Computed values

Within DFT (LDA), tetragonal V2Re (No. 139) is found to have a volume of 13.0 Å³/atom.
monoclinic BiHf17Sn6O48 (No. 3) was studied in DFT (r2SCAN), where its volume equals 12.3 Å³/atom.